First-principles data

Ba2InMoO6 in R-3m; r2SCAN+U; energy of formation: -2.5 eV/atom
Cl6 K1 Sn1 V1 in #149; r2SCAN+U+rVV10; energy of formation: -1.5 eV/atom